1. bare Si0.5Ge0.5(100), with buckled dimers (p(2×2)), intact adsorbed ZrCl4, coverage 0.82 per nm²: r²SCAN on r²SCAN+rVV10 geometries (remark: one random arrangement of the alloy) vacuum level with the adsorbate relative to that of the adsorbate-free surface 0.36 eV
2. α-cristobalite SiO2(101) with 4.9 single silanols per nm², adsorbed product of the step O-SiH2(NEt2)* + O3 → O-SiH2(NEtCHMe-OOOH)* (earlier: SiH2(NEt2)2 binds at O-H and loses NEt2 as HNEt2), coverage 0.61 per nm²: r²SCAN on r²SCAN+rVV10 geometries (remark: the product may have lower forms) vacuum level with the adsorbate relative to that of the adsorbate-free surface -0.47 eV
3. Cl–Si(100)(2×1) with one Si–Cl bond per dimer atom, intact adsorbed CH2, 0.85 nm⁻² coverage: r²SCAN on r²SCAN+rVV10 geometries (remark: at best metastable, as a reacted form is lower) vacuum level with the adsorbate relative to that of the adsorbate-free surface -0.47 eV
4. GaN(10-10) with one NH2 on each surface Ga atom and one H on each surface N atom, reacted atomic O (turned into H2NO (with NH2 from the slab, on Ga)), 1.01 nm⁻² coverage: r²SCAN on r²SCAN+rVV10 geometries (remark: other products may be lower) vacuum level with the adsorbate relative to that of the adsorbate-free surface 0.00 eV
5. unpassivated germanium (100) in the p(2×2) tilted-dimer structure, adsorbed product of the step InMe3 → InMe2* + Me*, 0.78 nm⁻² coverage: r²SCAN on r²SCAN+rVV10 geometries (remark: the product may have lower forms) vacuum level with the adsorbate relative to that of the adsorbate-free surface -0.26 eV
6. bare (0001) face of beta-Si3N4, intact adsorbed SiH2(NHtBu)2, 0.67 nm⁻² coverage: r²SCAN on r²SCAN+rVV10 geometries (remark: the surface is metastable, as it has a lower form; partly dissociated, with a bond stretched by over 18%; at best metastable, as a reacted form is lower) vacuum level with the adsorbate relative to that of the adsorbate-free surface -1.06 eV
7. bare (10-10) face of AlN, adsorbed Pt(MeCp)Me3 (with a ligand detached from its metal), 1.08 nm⁻² coverage: r²SCAN on r²SCAN+rVV10 geometries (remark: partly dissociated, with a bond stretched by over 18%) vacuum level with the adsorbate relative to that of the adsorbate-free surface -0.65 eV